Formula, Space group, Functional, K [GPa], experiment
CaCu2GaS4, I-42m, r2SCAN, 59.8, -
LiInP2O7, P2_1, r2SCAN, 52.8, -
Ba2AgGa, R3m, r2SCAN+rVV10, 11.4, -
SiO2, Fd-3m, r2SCAN, 158, SiO2 (amorphous): bulk modulus = 36 GPa (adiabatic)
Hf3Mn2Ni, P4/mmm, r2SCAN, 167, -
Cs2LiNd(BO3)2, Pbcm, r2SCAN, 57.8, -
tetragonal Aurivillius-phase BaBi4Ti4O15, -, r2SCAN, 144, -
Na8P8O24·6H2O, P-1, r2SCAN, 33.1, -
SrHf7O15, P-1, r2SCAN, 159, -
Ba3Sr4Ca, Immm, r2SCAN, 11.2, -
La4Ag2S, C2/m, r2SCAN, 49.1, -
benitoite-type TlGe3TaO9, -, r2SCAN, 73.0, -
ZnAl2Se2S2, C2, r2SCAN, 48.0, -
YbRh2, Fd-3m, r2SCAN, 157, -
Sr10Ca, C2/m, r2SCAN, 12.1, -
Ag2GeO3, P2_12_12_1, r2SCAN, 86.8, -
YCuSnTe3, Pnma, r2SCAN+rVV10, 40.6, -
CdV2O6, C2/m, r2SCAN, 21.1, -
Hf6Zn6N, Fd-3m, r2SCAN, 126, -
CaLa5Zn6, Cmmm, r2SCAN, 46.7, -
CaYSb, I4/mmm, r2SCAN+rVV10, 52.5, -
Sr2Ga2S5, Pbca, r2SCAN, 44.0, -
NASICON-type SrTi4(PO4)6, -, r2SCAN, 63.2, -
LaRhPO, P4/nmm, r2SCAN, 104, -